1. Cu2Al3 [P-3m1], rearranged defect that replaces one Cu with Cl: RPBE (remark: not checked against measurements) formation energy relative to that of off-center Cl on Cu's site -0.23 eV
2. Ge(100)-(2×1), with one SH and one H on each dimer, and every SH on the same side of the row, reaction S-H* + WF6 → S-WF5* + HF (first ligand exchange), 1.28 nm² cell: RPBE//r²SCAN+rVV10 (remark: not checked against measurements) precursor-state adsorption energy before reaction (negative = bound) 0.30 eV, energy change on going from the separated reactants to the separated products 0.89 eV, reaction energy excluding product desorption (separated reactants to adsorbed products) 1.41 eV, energy cost of desorbing the gaseous product from the surface -0.52 eV
3. amorphous ternary oxide containing indium and zinc in a mole ratio of 1 to 2, O atom (bonded to 2 In and 1 Zn; to 3 In and 2 Zn without the defect; 3.47 Å from the defect) at an O vacancy holding one H (charge +1; as H on metal; the missing O was bonded to 3 In and 2 Zn; nearest metals Zn at 1.9 Å, In at 2.1 Å, In at 2.5 Å, In at 2.7 Å and Zn at 2.7 Å): DFT-r2SCAN (remark: not checked against measurements; a learned potential made the glass; without the cell's charged background, about 0.2 eV higher per unit of positive charge; with the core hole its sign may differ) initial-state oxygen 1s core-electron binding energy minus its mean value in the film without defects -0.32 eV, initial-state chemical shift of the O 1s XPS binding energy from the same atom's defect-free value -0.27 eV
4. dissociation of adsorbed SiH$_3$CH$_3$ into adsorbed SiH$_2$CH$_3$ and H on the Si-terminated C54-TiSi$_2$(111) surface precovered with 1.7 C$_6$H$_6$/nm², supercell area of 1.82 nm²: optB88-vdW//rev-vdW-DF2 (remark: the same calculation in rev-vdW-DF2 missed its lab check on clean surfaces' barriers; any barrier to entering the layer is left out) apparent activation energy relative to the gas-phase reactant -0.42 eV
5. Ta2C [P-3m1], O migration by the interstitial mechanism, at the highest saddle for diffusion in three dimensions, O next to 6 Ta, host C displaced off the lattice sites: DFT-r2SCAN (remark: rough, from a coarse k-mesh) V$_{rel}$ 8.7 Å^3
6. O vacancy in amorphous In-Ga-Sn-Zn oxide (In:Ga:Sn:Zn = 2:1:1:2), site average: DFT-r2SCAN (remark: a learned potential made the glass; not checked against measurements) E$_a$,min (single vacancy hop, q = +2) 0.59 eV
7. interstitial O in the Ru(0001) subsurface, 9 O* per cell, areal density 15.7 nm⁻², weakest-binding one moved to its minimum-energy site in the first 2.15 Å under the surface, other O* staying adsorbed: rev-vdW-DF2 height of the oxygen atom over the uppermost atoms of the pristine surface -1.25 Å, shortest O–Ru distance 1.91 Å, d(O–O) to the nearest other atom of the adlayer 3.30 Å, Bader charge on O -0.90 e
8. otherwise clean AlN(10-10), reaction H2(g) + Cl* → H* + HCl(g) (exchange with a surface group; the molecule's H atom bonds to the surface group's Cl atom, and the rest of the molecule stays on the surface) at a surface Al atom, a neighbouring N bears H, 1.23 nm² cell: ωB97M-V//r²SCAN+rVV10 (remark: not checked against measurements) precursor-state adsorption energy before reaction (negative = bound) -0.31 eV, energy change on going from the separated reactants to the separated products 2.42 eV
9. polar tetragonal (P4mm) PbTiO$_3$(001) slab between the (001) faces of two short-circuited rhodium electrodes, 16-cation-plane film, TiO$_2$-terminated at the bottom and PbO-terminated at the top, Rh (fcc) strained to the film in-plane lattice, sharp interfaces, single domain, polarization up, toward the top electrode: r²SCAN+rVV10 (remark: not checked against measurements) E$_⊥$ in the film (normal to the film plane, negative if opposing P) 0.0 MV/cm
10. a bilayer of GaSe-type Ga2SSe (Se-Ga-Ga-S from the bottom) on PtSe2 in AbC CaaC stacking, sites lettered from the bottom, anions in capitals, strained to a common lattice: optB86b-vdW (remark: not checked against measurements) change in electrostatic potential from the bottom vacuum to the top vacuum -167.9 mV
11. amorphous oxide with a metal composition of In:Ga:Zn = 2:1:1, O atom (bonded to 2 In, 1 Ga and 1 Zn; to 1 In, 1 Ga and 1 Zn without the defect; 2.86 Å from the defect) at an O vacancy with one H 2.6 Å away (charge -1; as H on metal; the missing O was bonded to 1 In, 1 Ga and 2 Zn; the metals nearest to the vacant site are Ga at 1.6 Å, In at 1.7 Å, Zn at 2.2 Å, Zn at 2.3 Å and Zn at 3.6 Å): DFT-r2SCAN (remark: such values missed their lab check; a learned potential made the glass; metals trap two of the electrons, and in HSE06 such forms are almost never as stable as charge +1) C_Q (e²qQ/h) of ¹⁷O 3.55 MHz, quadrupole asymmetry parameter η 0.06
12. MgO, defect pair of Ga replacing Mg and F replacing O, ground-state configuration in each charge state: DFT-r2SCAN (remark: not checked against measurements) algebraically smallest eigenvalue of P$_{ij}$, the elastic dipole tensor, in the 0 charge state (positive if the crystal expands) 12.5 eV, intermediate eigenvalue of the elastic dipole tensor in charge state 0 (positive for lattice expansion) 12.5 eV, largest eigenvalue of the defect force-dipole tensor at charge 0 (positive when the defect expands the lattice) 12.7 eV
13. Si$_2$H$_6$* → 2 SiH$_3$* over Ni–Si-terminated NiSi(111) bearing 1.7 CH$_2$CHCH$_2$ per nm², supercell area of 1.16 nm²: r²SCAN+rVV10//rev-vdW-DF2 (remark: not checked against measurements; an adsorbed state may be short-lived; it may split as it lands) ΔE of reaction with adsorbates at infinite separation -1.57 eV
14. m-HfO$_2$, defect pair of S replacing O and Nb replacing Hf, charge -1, spin 1, on the O site with 3 Hf at a mean 2.08 Å, about C1 symmetry, nucleus: O with 3 Hf at 2.12 to 2.23 Å and 1 Nb at 2.24 Å, 2.24 Å from the atom with the most spin: DD-PBE0 on HSE06 geometries a$_{iso}$(¹⁷O) 1.30 MHz, A$_{dip}$(¹⁷O) (A∥ = A$_{iso}$ + 2A_dip) 1.61 MHz, C$_Q$(¹⁷O) -1.47 MHz, Voronoi spin population of the atom 0.056 electrons
15. polar o-phase (Pca21) ZrO$_2$ (100) film with 6 layers of metal ions and vacuum on both sides, polar axis c, 1×2 cell, bare, 2 In for Zr and 1 O vacancy per 51 Å² cell, dopants in the middle layers: r²SCAN+rVV10 (remark: not checked against measurements; the doped film is only metastable) effective coordination number averaged over In sites 5.5, mean distance from In to its bonded neighbours 2.146 Å, average Bader effective charge of In 1.96 e, closest In···In contact distance 3.67 Å, minimum distance between In and the oxygen vacancy 2.18 Å, mean Δ(bond vector) far from dopants 0.13 Å
16. β-Si3N4 [P63/m], Hf on Si's site next to a vacancy of N, on the N site with 3 Si neighbours at a mean 1.74 Å, net spin 0 μB at charge -1 and 1 μB at charge -2, in a metastable form at charge -1: HISS ΔQ (-1/-2) 1.48 amu^½ Å, largest shift in atomic position between the relaxed -1 and -2 charge states 0.08 Å